Within r²SCAN+U, LiMnO2 (P21/c) is found to have a magnetic moment of 0.00 μB per atom.
Within r2SCAN meta-GGA, YPt2Au (P4/mmm) is found to have a magnetic moment of 0.00 μB per atom.
Bi2Ag3Cs3 (R-3m, #166) was studied in r²SCAN+rVV10, where its magnetic moment equals 0.00 μB per atom.
PbBaBr4 (Pmn2_1, #31) was studied in r²SCAN+rVV10, where its magnetic moment equals 0.00 μB per atom.
Within r²SCAN+rVV10, MnMg3Se4 (P-4m2, #115) is found to have a magnetic moment of 0.00 μB per atom.
Within r²SCAN+rVV10, Ta2S4I (P3m1, #156) is found to have a magnetic moment of 0.00 μB per atom.
silver antimony disulfide (AgSbS2) (R3, #146) was studied in r²SCAN+rVV10, where its magnetic moment equals 0.00 μB per atom.
Within DFT (PBE), lithium pertechnetate (LiTcO4) (P6_3mc, #186) is found to have a magnetic moment of 0.00 μB per atom.
Cs2MnVI6 (Fm-3m) was studied in r²SCAN+U+rVV10, where its magnetic moment equals 0.80 μB per atom.
CoNiCl4 (P2/m, #10) was studied in r²SCAN+U, where its magnetic moment equals 0.17 μB per atom.
Within r2SCAN meta-GGA, Al3Ni3Si4 (I4mm, #107) is found to have a magnetic moment of 0.00 μB per atom.
Within r²SCAN+rVV10, ThI2Br2 (I-4, #82) is found to have a magnetic moment of 0.00 μB per atom.
Cs4AsI (P21/m) was studied in r2SCAN meta-GGA, where its magnetic moment equals 0.00 μB per atom.
SnBaPo2 (R-3m, #166) was studied in DFT (PBE), where its magnetic moment equals 0.00 μB per atom.
AlPt3Y2 (R-3m, #166) was studied in r2SCAN meta-GGA, where its magnetic moment equals 0.00 μB per atom.
Within r2SCAN meta-GGA, NpGe2 (C2/c, #15) is found to have a magnetic moment of 0.00 μB per atom.
Within r²SCAN+U, CaMnSe2O6 (Pc, #7) is found to have a magnetic moment of 0.00 μB per atom.
Ir6EuB4 (P6/mmm, #191) was studied in r2SCAN meta-GGA, where its magnetic moment equals 0.00 μB per atom.
HgTlO2 (C2, #5) was studied in r2SCAN meta-GGA, where its magnetic moment equals 0.00 μB per atom.
Within r2SCAN meta-GGA, NiFeSi (Pnma, #62) is found to have a magnetic moment of 0.00 μB per atom.
Within r2SCAN meta-GGA, Be2Ta5TiB (Fmm2, #42) is found to have a magnetic moment of 0.00 μB per atom.
Ga2NiY6 (Immm, #71) was studied in r2SCAN meta-GGA, where its magnetic moment equals 0.00 μB per atom.
Within r²SCAN+rVV10, Lu2OSe2 (P2_1/m, #11) is found to have a magnetic moment of 0.00 μB per atom.
Within DFT (PBE), Ta3RhB4 (Pmmm) is found to have a magnetic moment of 0.00 μB per atom.
ThRb2Br6 (I4/m, #87) was studied in r²SCAN+rVV10, where its magnetic moment equals 0.00 μB per atom.
Within r²SCAN+U, CoAlO3 (R-3) is found to have a magnetic moment of 0.00 μB per atom.
Li3GeBO5 (P2_1, #4) was studied in DFT (PBE), where its magnetic moment equals 0.00 μB per atom.
Within r2SCAN meta-GGA, Hg4NaAs3 (R-3m, #166) is found to have a magnetic moment of 0.00 μB per atom.
Within DFT (PBE), Cd2BaP2 (Pnnm, #58) is found to have a magnetic moment of 0.00 μB per atom.
Within r²SCAN+U, FeLu2Li2O5 (Cm, #8) is found to have a magnetic moment of 0.00 μB per atom.
Pt2W3Ta11S2 (P4mm, #99) was studied in r²SCAN+rVV10, where its magnetic moment equals 0.00 μB per atom.
Within r2SCAN meta-GGA, K3P7 (R3m, #160) is found to have a magnetic moment of 0.00 μB per atom.